Computed values

Σ61 (650)[001] symmetric tilt grain boundary in fcc Rh
functional: DFT-PBEsol
remark: the same calculation in r2SCAN missed its lab check; a lower structure may exist; may depend on the cell's size
grain-boundary energy, γ_GB: 1.184 J/m2

the Σ55 (9-52)[11-2] symmetric tilt grain boundary in bcc Mo
functional: DFT-PBEsol
remark: the same calculation in r2SCAN missed its lab check
grain-boundary energy, γ_GB: 2.174 J/m2